First-principles data

detailed balance with unit sticking on r2SCAN+rVV10//rev-vdW-DF2 run on cyclo[C(CH2CH3)CH2CH2CH2CH] adsorbed on Co/Si-terminated CoSi2(110) (remark: the same calculation in rev-vdW-DF2 missed its lab check on binding energies) finished: log10 of the desorption rate constant in s⁻¹ at 200 °C = 4.6, log10 of the desorption rate constant in s⁻¹ at 300 °C = 7.0, log10 of the desorption rate constant in s⁻¹ at 400 °C = 8.7